Calculated properties

Compound, Space group, Case, Theory, Remark, Result
alpha-quartz silica, P3221, "interstitial hydrogen atom next to a magnesium-on-silicon substitution, charge 0, spin 1/2, about C1 symmetry, nucleus: Si with 4 O at 1.61 Å, 1.61 Å from the atom with the most spin", DD-PBE0 on HSE06 geometries, the isotropic part lacks core polarization, Si-29 contact hyperfine constant 23.2 MHz; anisotropic HF interaction constant b for ²⁹Si (defined by A∥ = a + 2b) 0.52 MHz
isolated slab of 3 cation layers cleaved from bulk rutile SnO2 (P42/mnm) along the (100) plane, -, bare, r2SCAN+rVV10, not checked against measurements; the k-mesh can miss a band edge, "ionisation energy (mean of both faces) 8.27 eV; depth of the conduction band minimum below the vacuum level, averaged over both faces 6.13 eV; calculated electronic band gap (counting any surface states) 2.14 eV"